Calculated properties

The (010) surface of CaCdZn in Ima2 (8.0 Å film) was studied in DFT-PBE, where its work function equals 2.9 eV.